First-principles data

bare (110)-oriented molybdenum surface, surface Mo atom (bonded to 10 Mo, and to Cl and Al of the adsorbate; level with the adsorbate-free surface's top heavy atom) beside intact adsorbed AlMe2Cl, coverage 0.89 × 10¹⁴ cm⁻² | r2SCAN+rVV10 (remark: at best metastable, as a reacted form is lower) | shortest Mo–Mo bond 2.67 Å | maximum Mo–Mo bond length 3.18 Å | distance from surface Mo to the bonded Cl atom of the adsorbate 2.60 Å | distance from surface Mo to the bonded Al atom of the adsorbate 2.74 Å